First-principles data

| Compound | Symmetry | Functional | Result |
|---|---|---|---|
| Ca3Zn4Al2 | C2/m | r2SCAN | bulk modulus 49 GPa |
| RhPtCuIn | F4̄3m, #216 | r2SCAN | colour CIELAB (L*) 78; colour CIELAB (a*) 0.00; colour CIELAB (b*) 2; colour CIELAB (C*) 2 |
| Ru₂NbSn | I4/mmm, #139 | r2SCAN | shear modulus 93.8 GPa; Young's modulus 248 GPa; Poisson ratio 0.32; density 10.7 g/cm³; hydrostatic bulk modulus 233 GPa; universal anisotropy index 0.31 |
| Au₅Al₃ | P4/mmm, #123 | r2SCAN | shear modulus 28.2 GPa; Young's modulus 79.3 GPa; Poisson ratio 0.41; density 13.5 g/cm³; hydrostatic bulk modulus 139 GPa; universal anisotropy index 1.9 |
| ZnIr₂S₄ | Fd3̄m, #227 | r2SCAN | field gradient Vzz (Zn) 0.00 ×10²¹ V/m²; field gradient Vzz (S) 0.59 ×10²¹ V/m²; field gradient's asymmetry (S) 0.00; quadrupole coupling size (S) 0.998 MHz; highest NQR line (S) 0.499 MHz |
| Mg₂NiCu₅ | P4/mmm, #123 | r2SCAN | mean Bader basin volume (Mg) 5.1 Å³; mean Bader basin volume (Ni) 15.2 Å³; mean Bader basin volume (Cu) 15.2 Å³ |
| BaCoIrO₆ | P312, #149 | r²SCAN+U | electron effective mass 2.50 electron masses |
| Hg4Se3S | Pmn21 | r²SCAN+rVV10 | states at the Fermi level 0.005 per eV per atom |
| NaY₂SbO₆ | R3, #146 | r²SCAN shifted to the HSE06 gap | refractive index at long wavelengths 1.83; electronic permittivity 3.36; refractive index at 589 nm 1.86; birefringence at long wavelengths 0.032; birefringence at 589 nm 0.033; Abbe number 45 |
| Nb4Mo3Re | Pmmm | r2SCAN | states at the Fermi level 0.53 per eV per atom |
| Ca₄Zn₂In | R3̄m, #166 | r2SCAN | mean Bader basin volume (Ca) 18.0 Å³; mean Bader basin volume (Zn) 44.7 Å³; mean Bader basin volume (In) 40.6 Å³ |
| NaAg₅Br₆ | C2/m, #12 | r²SCAN+rVV10 | electron density of states mass 0.24 m_e; effective density of conduction states at 300 K 2.9e+18 per cm³; distance to the next conduction band 2.49 eV; hole mass 1.1 m_e; hole density of states mass 2.8 m_e; effective density of valence states at 300 K 1.2e+20 per cm³ |
| Ni₂CoSb | P4/mmm, #123 | r2SCAN | mean Bader charge (Ni) -0.13 e; mean Bader charge (Co) 0.04 e; mean Bader charge (Sb) 0.22 e |
| ScCoIr | Imma | r2SCAN | absorption of a small sphere in water (400 to 700 nm) 12 μm²/μm³; absorption of a small sphere in water (700 to 1350 nm) 3.9 μm²/μm³ |
| Cs₂V₃MoF₁₂ | R3̄m, #166 | r²SCAN+U | quadrupole coupling size (V) 1.72 MHz; highest NQR line (V) 0.350 MHz; field gradient Vzz (Mo) 2.69 ×10²¹ V/m²; field gradient's asymmetry (Mo) 0.00; quadrupole coupling size (Mo) 1.43 MHz; highest NQR line (Mo) 0.429 MHz |
| K₂LaNpO₆ | Fm3̄m, #225 | r2SCAN | formation energy -2.8 eV per atom |
| MgPd₅Ag₄ | P4/mmm, #123 | r2SCAN | unscreened plasma energy of free electrons 5.89 eV; least unscreened plasma energy over polarisations 5.58 eV; plasmonic quality −ε1/ε2 at 633 nm 0.43; sunlight absorbed by an opaque piece 37 %; daylight through a 10 nm film 29 %; width of hyperbolic range 0.00 eV |
| GdReB₄ | Pbam, #55 | r2SCAN | states at the Fermi level 0.25 per eV per atom |
| Ba2SrIr3O12 | Cm | r2SCAN | mean Bader charge (Ba) 1.67 e; mean Bader charge (Sr) 1.65 e; mean Bader charge (Ir) 2.23 e; mean Bader charge (O) -0.97 e |
| RbVO₂(HPO₄) | Pbca, #61 | r2SCAN | field gradient Vzz (P) -3.40 ×10²¹ V/m²; field gradient's asymmetry (P) 0.17 |
| KCuCdF₆ | Imma, #74 | r2SCAN | magnetic moment 0.0 μB per atom |
| Fe₄Te₃Se | Cmm2, #35 | r²SCAN+rVV10 | electron effective mass 2.50 electron masses |
| AgAuI₂Cl₂ | C2/c, #15 | r²SCAN+rVV10 | electrons per atom (filled shells, Cl 3p) 5.4; band centre from the valence band top (filled shells, Cl 3p) -2.83 eV |
| LaInWO₆ | P3̄1c, #163 | r2SCAN | bulk over shear modulus 2.78; longitudinal sound speed 5.36 km/s; transverse sound speed 2.64 km/s; mean sound speed 2.97 km/s; Debye temperature 364 K; minimum lattice thermal conductivity 1.0 W/(m K) |